Calculated properties

NbAu₄ (I4/mmm) | SevenNet-l3i5 (machine-learned potential) | incompressibility: 157 GPa
KAgMnCl₆ (P312) | DFT-PBEsol | incompressibility: 16 GPa
C₁₈H₁₅IF₃NO (P1) | rVV10 (remark: doubtful: the cell isn't fully relaxed) | incompressibility: 14 GPa
Ba₂Pt₂Pd₂Sb₃ (I-4m2) | DFT-r2SCAN | incompressibility: 81 GPa
Ta₃Cu₅ (Cmmm) | PET-OMat-S (machine-learned potential) (remark: doubtful: it relaxed to a cell whose proportions differ from the given one's by over 8%) | incompressibility: 172 GPa
WCoNi₆ (Fmmm) | EAM (force field) | incompressibility: 191 GPa
SiSb₄Se₇ (P-3m1), keeping the SiBi₄Se₇ lattice | r2SCAN+rVV10 | incompressibility: 22 GPa
Pt₁₀PbGe (Pmmm) | PET-MAD-S 1.6 (machine-learned potential) | incompressibility: 192 GPa